First-principles data

We ran DD-RSH-CAM on vanadium replacing Si in zircon (ZrSiO4) (remark: less sure for a partly filled d or f shell; the carriers may be the host's own; a charge may not be stable; this method missed its lab check) and found that its transition level above valence band (-1/-2) is 7.25 eV, its transition level below conduction band (-1/-2) is 0.74 eV, its transition level above valence band (-2/-3) is 7.59 eV and its transition level below conduction band (-2/-3) is 0.41 eV.

When Ru(Al) in ordered Ga0.875Al0.125As [F-43m, cubic] (ordered phase of the alloy) is calculated with G0W0 from r²SCAN + r²SCAN relaxation energies (remark: spin-orbit coupling matters here, and is left out; less sure for a partly filled d or f shell; not converged with the cell's size; not checked against measurements), the transition level above valence band (+1/0) is 0.85 eV and the transition level above valence band (0/-1) is 1.39 eV.

When complex of W_Mo and a nearby H adatom in unsupported monolayer 2H-MoTe2 is calculated with dielectric-dependent range-separated hybrid r²SCAN (remark: the same atoms are lower as another defect; such values missed their lab check), the transition level above valence band (+1/0) is 1.13 eV, the transition level below conduction band (+1/0) is 0.77 eV, the transition level relative to the vacuum level (+1/0) is -4.27 eV, the transition level above valence band (0/-1) is 1.49 eV, the transition level below conduction band (0/-1) is 0.41 eV and the transition level relative to the vacuum level (0/-1) is -3.91 eV.

When Rh incorporated on the Dy sublattice in cubic Dy$_2$O$_3$ (substitutional site 8a, coordination number 6 with O ligands, mean bond length at the site 2.28 Å) is calculated with r²SCAN with HSE06 band edges (remark: less sure for a partly filled d or f shell; the host's gap may be too narrow), the transition level above valence band (-1/-2) is 4.11 eV and the transition level below conduction band (-1/-2) is 1.34 eV.

When Br(O) in bixbyite indium sesquioxide [Ia-3, cubic] (spin magnetic moments of 0 and 1 μB in charge states +3 and +2, respectively) is calculated with HISS (remark: the host itself traps this carrier about as well; this method missed its lab check), the transition level above valence band (+3/+2) is 0.77 eV and the transition level below conduction band (+3/+2) is 2.78 eV.

We ran DD-r²SCAN on a nearest-neighbor N(C)–P(C) pair in 4H-carborundum (minimum-energy configuration at every charge state) (remark: its two charges lie on unlike sites or axes; not checked against measurements) and found that its transition level above valence band (+1/0) is 2.85 eV, its pressure coefficient of the transition level's height above the valence band (+1/0) is 7 meV/GPa and its pressure coefficient of the transition level's depth below the conduction band (+1/0) is -4 meV/GPa.

We ran DD-r²SCAN on Se(O) in beta-gallia [C2/m, monoclinic] (O site, CN = 3 (Ga), d_avg = 1.91 Å, M = 0 μB (q = +4), 1 μB (q = +3), metastable at q = +4) (remark: it has rearranged away from the named sites; one charge is never the lowest (negative U); an unsure charge correction) and found that its transition level above valence band (+4/+3) is 2.16 eV and its transition level below conduction band (+4/+3) is 3.38 eV.

We ran HISS on Mn(Ti) in anatase titania [I4_1/amd, tetragonal] (spin magnetic moments of 4 and 5 μB in charge states -1 and -2, respectively) (remark: this method missed its lab check) and found that its transition level above valence band (-1/-2) is 3.55 eV and its transition level below conduction band (-1/-2) is 0.92 eV.

We ran DFT-r2SCAN on Ti(Zn) in zinc(II) selenide (spin magnetic moments of 1 and 2 μB in charge states +1 and 0, respectively) (remark: this method missed its lab check) and found that its transition level above valence band (+1/0) is 1.14 eV and its transition level below conduction band (+1/0) is 0.74 eV. When ZnSe (F-43m) is measured, the defect level above the valence band is 1.75 eV (for Ti, donor (0/+), substitutional on cation site).

When Si(i) in c-boron nitride is calculated with r²SCAN with HSE06 band edges (remark: a lower state may be missing; the guest may have taken a host atom's site; the host's gap may be too narrow), the transition level above valence band (+1/0) is 3.35 eV and the transition level below conduction band (+1/0) is 2.44 eV.

We ran r²SCAN with HSE06 band edges on interstitial Ta in Si2CN4 [Aea2] (remark: a lower state may be missing; spin-orbit coupling matters here, and is left out; less sure for a partly filled d or f shell; an unsure finite-size correction; the host's gap may be too narrow) and found that its transition level above valence band (+3/+2) is 0.51 eV, its transition level below conduction band (+3/+2) is 5.26 eV, its transition level above valence band (+2/+1) is 1.42 eV and its transition level below conduction band (+2/+1) is 4.36 eV.

We ran DD-r²SCAN on a nearest-neighbor Si(Ga)–V(Ga) pair in gallium(III) nitride (spin magnetic moments of 1 and 0 μB in charge states -1 and -2, respectively) and found that its transition level above valence band (-1/-2) is 2.17 eV and its transition level below conduction band (-1/-2) is 1.52 eV.

When Ti substitutional at the S site of freestanding single-layer 1T-HfS2 is calculated with rev-vdW-DF2 (remark: its spin or shape changed in this method; such values missed their lab check), the transition level above valence band (-1/-2) is 1.79 eV, the transition level below conduction band (-1/-2) is -0.57 eV and the transition level relative to the vacuum level (-1/-2) is -4.73 eV.

We ran DD-RSH-CAM on Mo(i) in hafnium orthosilicate [I4_1/amd, tetragonal] (remark: a lower state may be missing; less sure for a partly filled d or f shell; a charge may not be stable; this method missed its lab check) and found that its transition level above valence band (+5/+4) is 2.82 eV, its transition level below conduction band (+5/+4) is 6.08 eV, its transition level above valence band (+4/+3) is 2.93 eV and its transition level below conduction band (+4/+3) is 5.97 eV.

We ran DFT-r2SCAN on an extra In atom in amorphous La2Si2O7 (mean over cells' lowest sites) (remark: not checked against measurements; a learned potential made the glass) and found that its transition level above valence band (+3/+1) is 2.13 eV and its transition level above valence band (+1/0) is 4.00 eV.

When W on Sr's site in Aurivillius-phase SrBi2Ta2O9 [Cmc21] is calculated with DD-RSH-CAM (remark: spin-orbit coupling matters here, and is left out; less sure for a partly filled d or f shell), the transition level above valence band (+4/+3) is 2.73 eV, the transition level below conduction band (+4/+3) is 1.70 eV, the transition level above valence band (+3/+2) is 3.28 eV, the transition level below conduction band (+3/+2) is 1.15 eV, the transition level above valence band (+2/+1) is 3.88 eV and the transition level below conduction band (+2/+1) is 0.55 eV.